{"formula": "zinc-blende AlP", "sg": "F-43m", "case": "In on Al's site, neutral, 1e20 defects/cm³", "xc": "r2SCAN + T-matrix and Boltzmann transport", "remark": "this method missed its lab check", "average inverse phonon lifetime due to defects at 1 THz [ns⁻¹]": 0.50, "average inverse phonon lifetime due to defects at 1.5 THz [ns⁻¹]": 4.8, "average inverse phonon lifetime due to defects at 2 THz [ns⁻¹]": 55, "average inverse phonon lifetime due to defects at 3 THz [ns⁻¹]": 120, "average inverse phonon lifetime due to defects at 4 THz [ns⁻¹]": 70, "average inverse phonon lifetime due to defects at 6 THz [ns⁻¹]": 64}
{"formula": "aluminum arsenide", "case": "vanadium-on-aluminum substitution, neutral, 2 unpaired electrons, 1e20 defects/cm³", "xc": "HSE06 (partly with r2SCAN force constants) + T-matrix and Boltzmann transport", "remark": "the same calculation in r2SCAN missed its lab check; leaves out scattering by the defect's spin or reorientation", "average inverse phonon lifetime due to defects at 0.5 THz [ns⁻¹]": 0.014, "average inverse phonon lifetime due to defects at 1 THz [ns⁻¹]": 0.25, "average inverse phonon lifetime due to defects at 1.5 THz [ns⁻¹]": 1.5, "average inverse phonon lifetime due to defects at 2 THz [ns⁻¹]": 8.4, "average inverse phonon lifetime due to defects at 3 THz [ns⁻¹]": 44, "average inverse phonon lifetime due to defects at 4 THz [ns⁻¹]": 27}